We ran HSE06 ΔSCF on r2SCAN+rVV10 geometries on a Bi atom (bonded to 3 O) of gaseous tris(tert-butoxo)bismuth (Bi(OtBu)3) (gas phase, single molecule) (remark: its lab check passed, but lacked some of these elements; its calibration, in a metal, may not carry over) and found that its core-level Bi 4f7/2 binding energy (from the vacuum level, calibrated to one measured line) is 164.72 eV.